DFT results

Formula, Space group, Case, experimental value, Method, Remark, Result
hexagonal HfBe₂, P6/mmm, -, "a = 3.787, c = 3.159 Å (AlB2 type)", RPBE, the lattice has imaginary phonons at 295 K in one or more functionals, a-axis lattice constant 3.8093 Å; lattice parameter c 3.2039 Å
aqueous cleavage of the Si-Si bond of Si(OSiH3)3-SiH3 (a cluster model of silicon under its native oxide) by F⁻, -, "3 further explicit waters, etchant at 1 mol/L, associative path", -, ωB97M-V/SMD//B3LYP-D4, this method missed its lab check, "Gibbs free energy of association of the separated reactants into the reactant complex at 25 °C 46.3 kJ/mol; relative Gibbs energy of intermediate 1 (adduct, 25 °C, separated reactants = 0) 28.0 kJ/mol; ΔG‡ of TS2 (Si–Si scission, 25 °C) measured from the separated reactants 61.3 kJ/mol; ΔG(separated reactants → Int2) at 25 °C, with the bond cleaved and a new substituent on the central atom 41.2 kJ/mol; ΔG(TS3, H transfer) vs. separated reactants at 25 °C 64.8 kJ/mol; Gibbs free energy of the product complex relative to the separated reactants at 25 °C -87.4 kJ/mol"